Q: What does r2SCAN+rVV10 give for a free-standing (-111) film of 6 cation layers cut from monoclinic (P21/c) HfO2 (bare, doped with 2 Sm for Hf and 1 O vacancy per 44 Å² cell, dopants in the second cation layer) (remark: not checked against measurements)?
A: The solution energy (taking up bixbyite Sm2O3 and giving off monoclinic HfO2) is 0.527 eV per Sm and the change in vacuum-level discontinuity on dopant incorporation (surface near the dopants minus remote surface) is 0.03 eV.